Calculated properties

With PBE+D3, we obtain for cubic rubidium sulfide a computed energy gap of 2.07 eV. With RPBE, we obtain for Ni3P (trinickel phosphide) (I-4, No. 82) a total magnetic moment per atom of 0.00 μB per atom.